DFT results

YPdZn4 (R3m) by MACE-MPA-0 (machine-learned potential) (remark: doubtful: the cell is unstable against strain in DFT) → elastic stiffness constant C44 16.03 GPa, ν_H 0.406, polycrystalline P-wave velocity 3.748 km/s, v_t (polycrystal) 1.492 km/s, Debye temperature from elastic constants 195.4 K
Nb2ScLaO8 (I-4) by GGA-PBEsol → formation enthalpy -3.12 eV per atom
Al2Ga4N4SbP (Cm), biaxial ε_∥ = +1.5%, (100) plane by PET-OMat-S (machine-learned potential) → lowest ω_opt(Γ) (< 0 if imaginary) 67.65 cm⁻¹
Hf2RuCu (Fm-3m) by r²SCAN+SOC → computed bandgap energy 0.00 eV
Mg2Zn3Al (R-3m), -0.8% biaxial strain in the (0001) plane by r²SCAN → lattice parameter a 5.166 Å, c lattice constant 12.86 Å, density ρ 4.554 g cm⁻³, mean nearest-neighbour distance 2.737 Å, shortest bond length from Zn to its first coordination sphere 2.583 Å, maximum first-shell bond length around zinc 2.611 Å
In6Au2AgNi3 (R-3) by PET-OMat-S (machine-learned potential) → v_t (polycrystal) 1.553 km/s, Debye temperature from elastic constants 190.2 K
CrAsS4 (C2/m) by PBEsol+DMFT → largest paramagnetic-state d-shell local moment at long times 2.847 Bohr magnetons, maximum short-time (τ = 0) d-shell moment 3.137 Bohr magnetons
Au2ThAg2Se4 (C2/m) by GGA-PBEsol → computed bandgap energy 0.00 eV